Experimentally, ZrTiO4 (Pbcn) has a formation enthalpy of -2024.1 kJ/mol (298 K). According to DFT-r2SCAN, ordered Ti<sub>0.5</sub>Zr<sub>0.5</sub>O<sub>2</sub> (No. 65) (remark: doubtful: it includes the strain energy of another functional's geometry) has an E<sub>f</sub> of -3.5 eV atom⁻¹.